- C5Si7 (P3m1), H_C center (site 5 of 5), x_H = 20%: AM05 density of states within about 0.4 eV of the Fermi level 0.126 states/eV per atom
- GaBNSb (R3m), Zn substituting for B, 1 in 7: LDA density of states within about 0.4 eV of the Fermi level 0.173 states/eV per atom
- V2H (I4_1/amd), N_H center, x_N = 12.5%: PBE density of states within about 0.4 eV of the Fermi level 0.622 states/eV per atom
- Y2ScSb3 (Immm): PBE density of states within about 0.4 eV of the Fermi level 0.184 states/eV per atom, Drude plasma energy (mean over directions) 2.594 eV, resistivity times mean free path, ρλ (mean over directions) 51.04 10⁻¹⁶ Ω m², energy of mixing from YSb and ScSb in the Fm-3m structure 15.56 meV/atom
- Ta3Nb (Fm-3m): r²SCAN density of states within about 0.4 eV of the Fermi level 1.271 states/eV per atom, shear modulus (Hill average) 57.42 GPa, Young's modulus (Hill average) 156.9 GPa, highest zone-centre vibration of the computed cell 187.3 cm⁻¹, energy of mixing from Nb and Ta in the Im-3m structure 4.777 meV/atom
- C15 ScIr2, Pt_Ir center, x_Pt = 25%: LDA density of states within about 0.4 eV of the Fermi level 0.850 states/eV per atom
- TiGeSi (F222): r²SCAN density of states within about 0.4 eV of the Fermi level 0.343 states/eV per atom
- AlWCN (P3m1), Va_N^× center, supercell of 36 atoms: PBE density of states within about 0.4 eV of the Fermi level 0.349 states/eV per atom
- In2AlAsSb2 (P3m1), S_Sb center (next to 1 Al and 3 In), 1 of 8 replaced: PBEsol density of states within about 0.4 eV of the Fermi level 0.146 states/eV per atom
- 211 MAX phase V2AlC, C_Al^× center, supercell of 32 atoms: LDA density of states within about 0.4 eV of the Fermi level 0.598 states/eV per atom
- Li2NiIn (F-43m), Va_Ni^× center, supercell of 32 atoms: PBEsol density of states within about 0.4 eV of the Fermi level 0.433 states/eV per atom
- ordered Hf0.25Ti0.75N (R-3m), Zr_Ti center (site 2 of 2), 1 of 12 replaced: PBE density of states within about 0.4 eV of the Fermi level 0.381 states/eV per atom
- Re4As6S3 (R3m), Nb_Re center (next to 3 As, 3 Re and 3 S), 1 of 8 replaced: r²SCAN density of states within about 0.4 eV of the Fermi level 0.233 states/eV per atom
- VW (Cmmm), Ti_V center, x_Ti = 25%: LDA density of states within about 0.4 eV of the Fermi level 1.042 states/eV per atom
- Pt2GeSi (Pm): vdW-DF-cx density of states within about 0.4 eV of the Fermi level 0.258 states/eV per atom
- GeSSe (P-3m1), In_Ge center (next to 6 Se), x_In = 4.17%: r2SCAN+D3(BJ) density of states within about 0.4 eV of the Fermi level 0.174 states/eV per atom
- Li2Si (R-3m): PBEsol density of states within about 0.4 eV of the Fermi level 0.187 states/eV per atom
- Ru7B3 (P6_3mc), C_B center, x_C = 16.7%: r²SCAN density of states within about 0.4 eV of the Fermi level 0.817 states/eV per atom
- Pt: PBE (remark: doubtful) density of states within about 0.4 eV of the Fermi level 1.569 states/eV per atom
- ordered Hf0.5Ti0.5Si2 (Amm2), Va_Si^× center (site 3 of 4), supercell of 30 atoms: PBE density of states within about 0.4 eV of the Fermi level 0.301 states/eV per atom
- YV6Sn6 (P6/mmm): LDA density of states within about 0.4 eV of the Fermi level 0.686 states/eV per atom
- TaWMo (I4mm), Ti substituting for Ta, 1 in 9: LDA density of states within about 0.4 eV of the Fermi level 0.493 states/eV per atom
- Hf3C2N (I4/mmm), W_Hf center (next to 2 C and 4 N), 1 of 15 replaced: PBEsol density of states within about 0.4 eV of the Fermi level 0.198 states/eV per atom
- TiMoS2Se2 (P3m1): PBE+D3(BJ) density of states within about 0.4 eV of the Fermi level 0.272 states/eV per atom
- AgPtAu (C2/c): r²SCAN density of states within about 0.4 eV of the Fermi level 0.421 states/eV per atom, energy of mixing from Ag2Au and Pt2Au in the C2/c structure -17.25 meV/atom
- Cu2Al3 (I4/mmm), Cd_Al center (next to 8 Al and 4 Cu), 1 of 15 replaced: r²SCAN density of states within about 0.4 eV of the Fermi level 0.321 states/eV per atom
- MgLiNiIn (I-4m2): PBEsol density of states within about 0.4 eV of the Fermi level 0.401 states/eV per atom, energy of mixing from MgNi2In and MgLi2In in the Fm-3m structure -36.92 meV/atom
- InVP2Br2 (P-6m2), Si substituting for P, 12.5% Si: LDA density of states within about 0.4 eV of the Fermi level 0.559 states/eV per atom
- Zr2CN (P4/mmm): PBEsol density of states within about 0.4 eV of the Fermi level 0.255 states/eV per atom, energy of mixing from ZrN and ZrC in the Fm-3m structure -44.66 meV/atom
- W (Im-3m): r²SCAN density of states within about 0.4 eV of the Fermi level 0.409 states/eV per atom
- MoW3Ge4Si4 (I4mm): AM05 density of states within about 0.4 eV of the Fermi level 0.185 states/eV per atom
- Si2CGe (P-4m2), neutral Si-on-C antisite, 32-atom cell: PBE density of states within about 0.4 eV of the Fermi level 0.152 states/eV per atom